cassiterite (stannic oxide), (100) slab, thickness t = 9.7 Å; PBE; electron affinity 6.51 eV [measured: SnO2 (P42/mnm): electron affinity = 4.8 eV]
GaSe, sheet; PBEsol; electron affinity 3.78 eV
ordered InP<sub>0.5</sub>As<sub>0.5</sub> (I-42d, No. 122), (110) slab, thickness t = 17.2 Å; HSE06+D3(BJ); electron affinity 4.18 eV
AlOCl (Pmmn), sheet, 1 layer; HSE06@PBE; electron affinity 1.51 eV